Computed values

When SiHF₃ [P6₃] (P = 8 GPa) is calculated with rVV10 (remark: doubtful: two programs disagree under rVV10), the average electron effective mass is 2.23 mₑ.
When Ag₂SiSe₃ [P2₁/c] is calculated with DFT-PBEsol, the average electron effective mass is 0.12 mₑ.